First-principles data

HSE06 ΔSCF on r2SCAN geometries predicts that a Zn atom (neighbours O at 1.98, 2.02 and 2.04 Å; H at 1.67 Å; nearest metal Zn at 2.86 Å; 1.67 Å from the defect) at an O vacancy holding one H (charge -1; as H on metal; the missing O was bonded to 1 Ga and 3 Zn; nearest metals Zn at 1.5 Å, Ga at 1.7 Å, Zn at 2.0 Å, Zn at 2.3 Å and Ga at 3.4 Å) in amorphous In-Ga-Zn-O (In:Ga:Zn = 1:3:6) (remark: not checked against measurements; a learned potential made the glass; metals trap two of the electrons, and in HSE06 such forms are almost never as stable as charge +1; without the cell's charged background, about 0.2 eV higher per unit of positive charge) has a ΔE_B(Zn 2p) with respect to the pristine-film Zn average of 0.45 eV. HSE predicts that the Si–vacancy pair in cubic diamond (carbon) (charge -1, spin 1/2, about C2h symmetry, nucleus: C with 4 C at 1.53 to 1.55 Å, 2.46 Å from the atom with the most spin, mean of 4 alike) has a principal ¹³C hyperfine coupling constant of smallest magnitude of 5.83 MHz, a principal ¹³C hyperfine coupling constant of intermediate magnitude of 5.96 MHz, a ¹³C hyperfine principal value A_zz (largest in magnitude) of 12.2 MHz and a core-polarization contribution to the ¹³C isotropic hyperfine coupling constant of -2.13 MHz. rev-vdW-DF2 predicts that the reaction Ru(C6H6)(tmm)* → Ru(cyclo[CCHCHCHCHCH])(tmm)* + H* on Ru(0001) precovered with 10.1 H per nm² (1.59 nm² cell, tmm: trimethylenemethane) (remark: this method missed its lab check on clean surfaces' barriers; the barrier may be too high, as the path starts above the reactants' lowest state; the search may have missed a lower arrangement of the layer; any barrier to entering the layer is left out) has an E_a,app (from the gas-phase reactant) of -0.76 eV. PBE0-D3(BJ)//ωB97X-D3(BJ) predicts that the reactant complex of the gas-phase reaction Mo(cyclo[CH2CHCHCHCHCHCH])(CO)2 + Si(CH3)(OSiH3)3 → Mo(cyclo[CH2CHCHCHCHCHCH])(Si(OSiH3)3)(CH3)(CO)2 (singlet; second reactant: a molecular model of a methyl; surface modeled: a low-k organosilicate) (remark: not checked against measurements) has a 298 K enthalpy referenced to the isolated reactants of -129.2 kJ/mol. r2SCAN + one-dimensional multiphonon theory with HSE06 coupling gives the complex formed by a N dopant on an O site and a vacancy on the O sublattice in β-gallium oxide (C2/m, monoclinic) (4-fold Ga-coordinated O site (mean distance 2.01 Å) and 3-fold Ga-coordinated O site (mean distance 1.87 Å), total magnetic moment 1 μB for q = +2 and 0 μB for q = +1, metastable configuration for q = +1) (remark: other routes probably dominate; such values missed their lab check badly, and real capture can be far faster) a direct MPE electron capture cross section at 300 K (initial charge +2) of 1.3e-15 cm². r²SCAN predicts that an O atom (bonded to 2 In and 2 Zn; 2.77 Å from the defect) at an O vacancy (charge +2; the missing O was bonded to 2 In and 1 Zn; nearest metals Zn at 2.1 Å, In at 2.4 Å, In at 2.8 Å, Zn at 3.1 Å and Zn at 3.1 Å) in amorphous In-Ga-Zn-O (In:Ga:Zn = 2:1:3) (remark: such values missed their lab check; a learned potential made the glass; includes a lasting rearrangement of the glass) has a C_Q(¹⁷O) of -2.13 MHz and an asymmetry η_Q of the quadrupole coupling tensor of 0.04. optB88-vdW//rev-vdW-DF2 gives the surface step AlH(CH3)2(ads) → AlH(CH3)(ads) + CH3(ads) on Al/Rh-terminated RhAl(110) with a preadsorbed CH3 coverage of 7.9 nm⁻² (surface cell area 1.01 nm²) (remark: the same calculation in rev-vdW-DF2 missed its lab check on clean surfaces' barriers; the surface itself rearranges; the layer rearranges into a higher form than its reference, and a lower one may exist) a transition-state energy relative to the adsorbed reactant of 1.36 eV, a reverse reaction barrier with respect to separately adsorbed products of 0.83 eV and an E_a,app (from the gas-phase reactant) of 0.75 eV. optB88-vdW//rev-vdW-DF2 predicts that IrCl(CO)3* ⟶ IrCl(CO)2* + CO* on Al/Ir-terminated IrAl(110) with an Cl areal density of 5.9 atoms per nm² (surface cell area 1.02 nm²) (remark: the same calculation in rev-vdW-DF2 missed its lab check on clean surfaces' barriers; the surface itself rearranges; the layer rearranges into a higher form than its reference, and a lower one may exist; further bonds break past the saddle) has an E_a,app (from the gas-phase reactant) of -1.77 eV and a transition-state destabilisation relative to the clean surface, both energies referenced to the gas (positive = less stable) of 1.07 eV. r²SCAN predicts that an O atom (bonded to 4 In at 2.14 to 2.35 Å) in In-Zn-O in the amorphous phase (In:Zn at. ratio 5:1) (sample 7, generated by quenching, no defect introduced) (remark: such values missed their lab check; a learned potential made the glass) has a C_Q(¹⁷O) of 3.54 MHz and an asymmetry η_Q of the quadrupole coupling tensor of 0.32. ωB97X-D3(BJ) gives an intermediate complex in the ligand exchange WH(O)2Cl + BH3 → WH2(O)2 + BH2Cl in the gas phase (singlet, whose only reacting bonds are the old W-Cl and the new W-H, off the path) a B–Cl separation for the bond created by the reaction of 4.60 Å and a Mayer bond order of the new B–Cl bond made by the reaction of 0.00. PBEsol ΔSCF on r2SCAN+rVV10 geometries gives a surface F atom (bonded to Hf, and to Mg of the adsorbate; 0.1 Å above the adsorbate-free surface's top heavy atom) beside intact adsorbed MgCp2 on HfO2(-111) (monoclinic, fluorinated, F coverage 18.3 nm⁻²) (adsorbate coverage of 0.76 per nm²) (remark: its lab check passed, but had no case like this; the surface is metastable, as it has a lower form; partly dissociated, with a bond stretched by over 18%; a bond of the surface opens) a BE(F 1s) relative to E_vac of the surface prior to adsorption (single-line experimental calibration) of 692.50 eV. LAK on r2SCAN geometries predicts that Ge:Cd (Fd-3m, 3.12 at.% substitutional, N_Cd = 1.4×10²¹ cm⁻³) (neutral dopants on a regular lattice, r2SCAN cell of the dopant-free crystal, SOC off, L valley used for the CBM) (remark: not checked against measurements) has an E_V − E_F (undoped host with the same number of holes in jellium) of 0.712 eV. HSE06 on r2SCAN geometries predicts that an In atom (bonded to 5 O; to 6 O without the defect; 2.73 Å from the defect) at an O vacancy (charge +2; the missing O was bonded to 3 In and 1 Zn; nearest metals In at 2.0 Å, Zn at 2.3 Å, In at 2.4 Å, In at 2.7 Å and In at 3.5 Å) in In-Zn-O in the amorphous phase (In:Zn at. ratio 1:3) (remark: such values missed their lab check, which had only other elements; a learned potential made the glass; includes a lasting rearrangement of the glass; the sign means little, as η is near 1) has a C_Q (e²qQ/h) of ¹¹⁵In of 191 MHz. r2SCAN on r2SCAN+rVV10 geometries gives intact adsorbed tBuCOOH on silylated SiO2 (α-cristobalite, (101) face) with 2.4 –OSi(CH₃)₃ and 2.4 residual OH per nm² (adsorbate coverage of 0.61 per nm²) (remark: one of several forms of this termination; at best metastable, as a reacted form is lower) an adsorbate-induced vacuum level shift relative to the adsorbate-free surface of -0.15 eV. PBEsol ΔSCF on r2SCAN geometries predicts that Cl on O's site next to Ga on Zr's site in monoclinic ZrO2 (P21/c) (charge -2, on the O site with 3 Zr at 2.05 to 2.16 Å, atom: Ga with 3 O at 1.89 to 2.24 Å, 1 Cl at 2.54 Å and 1 Zr at 2.87 Å, part of the defect) (remark: such values missed their lab check, which had only other elements) has a Ga 2p BE shift referenced to the gallium-on-zirconium defect with charge -1 of -1.01 eV. HISS predicts that the Ga_Si defect near the interface of Si3N4 with the polar faces of Al0.25Ga0.75N (2.8 Å into the amorphous Si3N4 from interface 2, the N face, (000-1), of Al0.25Ga0.75N against Si3N4, at a site bonded to 4 N, Fermi level at the VBM of Al0.25Ga0.75N, against α-Ga and Si) (remark: one site in one model; not converged with the cell's size; a hybrid's energy for a metal is a doubtful reference; not checked against measurements) has a defect formation energy E_f for q = +1 of -2.00 eV, a defect formation energy E_f for q = 0 of 0.57 eV, a defect formation energy E_f for q = -1 of 2.34 eV and a defect formation energy E_f for q = -3 of 12.90 eV.